compound & functional & remark & result \\
\hline
single gallium atom on the (111) face of copper & RPBE & the same calculation in r2SCAN+rVV10 missed its lab check on barriers & hopping diffusion barrier E$_{hop}$ along the lowest-barrier direction 0.038 eV \\
a single Na adatom on Si(100)-(2×1), with one OH and one H on each dimer, and every OH on the same side of the row & rev-vdW-DF2 & the same calculation in r2SCAN+rVV10 missed its lab check on barriers; a lower route may have been missed & hopping diffusion barrier E$_{hop}$ along the lowest-barrier direction 0.492 eV; adatom migration barrier for hopping in the second most favourable direction 0.873 eV \\
single cobalt atom on the (100) face of silver & r²SCAN+rVV10 & this method missed its lab check on barriers & hopping diffusion barrier E$_{hop}$ along the lowest-barrier direction 0.689 eV; energy barrier for the exchange mechanism with a surface atom 0.490 eV \\
isolated Au adatom on graphene under 3% biaxial tensile strain & r²SCAN+rVV10 & this method missed its lab check on barriers & hopping diffusion barrier E$_{hop}$ along the lowest-barrier direction 0.033 eV \\
a single Co adatom on Al(111) with Bi in a quarter of its top layer & r²SCAN+rVV10 & not checked against measurements; the search for paths was incomplete; a lower route may have been missed; the adatom is metastable, as it's lower once it enters or rearranges the surface; the adatom is partly embedded, or the surface buckles under it; the added element's arrangement is assumed & hopping diffusion barrier E$_{hop}$ along the lowest-barrier direction 0.498 eV; energy barrier for the exchange mechanism with a surface atom 0.157 eV \\
a single W adatom on Mo(110) with Ga in a quarter of its top layer & DFT (PBEsol) & not checked against measurements; the added element's arrangement is assumed & hopping diffusion barrier E$_{hop}$ along the lowest-barrier direction 1.552 eV; energy barrier for the exchange mechanism with a surface atom 1.014 eV \\
a single Zr adatom on Ru(0001), with a full layer of H in fcc hollows & r²SCAN+rVV10 & this method missed its lab check on barriers; it may sink or react before it hops & hopping diffusion barrier E$_{hop}$ along the lowest-barrier direction 0.609 eV \\
single Cu adatom on 1 ML pseudomorphic Co/Rh(111) & RPBE & not checked against measurements; the added element's arrangement is assumed & hopping diffusion barrier E$_{hop}$ along the lowest-barrier direction 0.073 eV; energy barrier for the exchange mechanism with a surface atom 0.756 eV \\
lone Hf ad-atom directly on AlN(10-10), with no layer in between & DFT (PBEsol) & the same calculation in r2SCAN+rVV10 missed its lab check on barriers; the adatom is metastable, as it's lower once it enters or rearranges the surface & hopping diffusion barrier E$_{hop}$ along the lowest-barrier direction 1.267 eV; adatom migration barrier for hopping in the second most favourable direction 3.520 eV \\
single manganese atom on the (0001) face of rhenium & DFT (PBEsol) & the same calculation in r2SCAN+rVV10 missed its lab check on barriers & hopping diffusion barrier E$_{hop}$ along the lowest-barrier direction 0.093 eV \\
one Co atom adsorbed on two Nb monolayers grown pseudomorphically on Ta(110) & r²SCAN+rVV10 & not checked against measurements; functionals disagree on its spin; the added element's arrangement is assumed & hopping diffusion barrier E$_{hop}$ along the lowest-barrier direction 0.316 eV \\